First-principles data

According to PBEsol with the coupling to phonons, SbS2 (R-3m, No. 166) has a Sommerfeld coefficient of 7.63 mJ/(mol K²). At the PBEsol with the coupling to phonons level, CaHg2 (P6/mmm, No. 191) shows a Sommerfeld coefficient of 5.00 mJ/(mol K²).